Calculated properties

According to r²SCAN, an O atom (bonded to 2 In and 2 Zn; 3.93 Å from the defect) at an O vacancy (charge +2; the missing O was bonded to 2 Ga and 1 Zn; nearest metals Zn at 1.6 Å, Ga at 2.3 Å, Ga at 2.3 Å, Ga at 2.6 Å and Ga at 3.2 Å) in a-InGaZnO4 (remark: not checked against measurements; a learned potential made the glass; without the cell's charged background, about 0.2 eV higher per unit of positive charge; with the core hole its sign may differ) has an initial-state ΔBE(O 1s) vs. the O mean in the defect-free film of 0.13 eV and an O 1s binding energy shift in the initial-state approximation, relative to the same atom without the defect of -0.08 eV.